First-principles data

r2SCAN predicts that HoTiGe [P4/nmm] has an absorption cross section per unit volume of a small sphere in water from 400 to 700 nm of 14 μm²/μm³ and an absorption cross section per unit volume of a small sphere in water from 700 to 1350 nm of 5.5 μm²/μm³.

r2SCAN predicts that Zr3Pt2AuAl3 [P-62m] has a wavelength of the reflectance dip of 600 nm and a dip reflectance of 54 %.

HSE06 gives CuPSe3 [C2/m] a max. abs. magnetic moment per Cu atom (within atomic spheres) of 0.38 Bohr magnetons.

r2SCAN predicts that Ca2Ga2SiO6(OH)2 [I-42m] has an average partial charge on calcium by Bader partitioning of 1.63 e, an average partial charge on gallium by Bader partitioning of 1.96 e, an average partial charge on hydrogen by Bader partitioning of 0.56 e, an average partial charge on silicon by Bader partitioning of 3.32 e and an average partial charge on oxygen by Bader partitioning of -1.45 e.

r2SCAN gives Mo2CrB2 [P4/mbm] a N(E_F) of 0.44 per eV per atom.

r2SCAN predicts that La4Pt9Al24 [P-1] has a distance between the nearest platinum and aluminum atoms of 2.53 angstrom and a distance between the nearest lanthanum and aluminum atoms of 3.13 angstrom.

r2SCAN+rVV10 predicts that Na3Ce2USe6 [C2/m] has a saturation magnetisation μ_0M_s of 0.18 T.

r2SCAN gives Ca6Cu2Al [Immm] a cell volume per atom of 29.3 Å³/atom.

r2SCAN gives AgIn7 [Fm-3m] an intensity reflection coefficient at 450 nm of 89 %, an intensity reflection coefficient at 550 nm of 91 %, an intensity reflection coefficient at 633 nm of 90 % and an intensity reflection coefficient at 650 nm of 90 %.

r2SCAN predicts that La21Fe8C12Bi7 [Fm-3m] has a maximum spin moment within an atomic sphere of 2.01 Bohr magnetons and a total energy of the lowest non-AM ordering minus that of the lowest AM ordering of -2.4 meV per magnetic atom.

r2SCAN predicts that VPdPt2 [I4/mmm] has a wavelength of the reflectance dip of 560 nm and a dip reflectance of 62 %.

r2SCAN+rVV10 gives Rb2UPuSe4 [P2/m] a N(E_F) of 0.30 per eV per atom.